An O atom (bonded to 3 In and 1 Zn at 2.03 to 2.30 Å) in a-InGaZnO4 (cooling rate 270 K/ps) (defect-free, melt-quenched sample 3) was studied in r2SCAN with semicore states (remark: such values missed their lab check; a learned potential made the glass), where its quadrupole coupling C_Q of ¹⁷O equals -1.57 MHz.